interstitial H in amorphous In-Ga-Zn oxide (In:Ga:Zn = 2:1:1), mean over sites, Fermi level at the conduction band minimum, against ½H2
functional: HISS
remark: a learned potential made the glass; not checked against measurements
E^f (q = +1): -0.47 eV
formation energy in charge state -1 (hydride configurations only for charge -1): 0.91 eV

CC(C)O adsorbed on the Mo (110) facet
functional: RPBE//rev-vdW-DF2
remark: the same calculation in rev-vdW-DF2 missed its lab check; some starts fell apart, so it may be short-lived
ΔE_f (vs. CH₄(g), H₂O(g), H₂(g)): 4.80 eV